DFT results

Compound; Space group; System; Functional; Remark; Result
Sc5SiTe4; No. 87; -; PET-OMat-S (machine-learned potential); -; "G_VRH 30.34 GPa; modulus of elasticity (Hill average) 77.72 GPa; elastic stiffness coefficient c11 108.0 GPa; elastic stiffness coefficient c12 33.22 GPa; elastic stiffness coefficient c13 25.24 GPa; elastic stiffness coefficient c33 153.0 GPa"
Rh-Ni-Al compound Rh2NiAl3; No. 123; -; MS-B86bl; -; mean density of states in a window of roughly ±0.2 eV centred on E_F 0.400 states/eV per atom
Nb-Au compound Nb3Au2; No. 139; (110) facet, slab thickness = 7.2 Å; r2SCAN; -; E_vac − E_F 4.61 eV
Ag2CuAl2; Imm2; -; EAM (force field); doubtful: it relaxed to a cell whose proportions differ from the given one's by over 8%; bulk modulus B_0 117 GPa